DFT results

monoclinic HfO2 (space group P21/c, No. 14), pair made of a Nb dopant on a Hf site and an In dopant on a Hf site (Nb_Hf–In_Hf), charge -1, spin 1/2, about C1 symmetry, nucleus: Nb with 7 O at 1.94 to 2.27 Å, part of the defect and with the most spin by HSE06 hybrid DFT (remark: transition-metal guests' couplings missed their lab check; the orbital term is left out, and may be large) => dipolar ⁹³Nb hyperfine coupling T (A∥ = A_iso + 2T) 111 MHz
hexagonal GaN, Nb dopant on a Ga site (Nb_Ga), charge +1, spin 1/2, about C1 symmetry, nucleus: Nb with 4 N at 1.98 to 2.05 Å, part of the defect and with the most spin by HSE06 hybrid DFT (remark: transition-metal guests' couplings missed their lab check; the orbital term is left out, and may be large) => dipolar ⁹³Nb hyperfine coupling T (A∥ = A_iso + 2T) -91.8 MHz